First-principles data

* ScGe (scandium monogermanide) (No. 62), (001) surface plane, t_film = 10.8 Å: r²SCAN+SOC mean density of states in a window of roughly ±0.2 eV centred on EF 0.672 states/eV per atom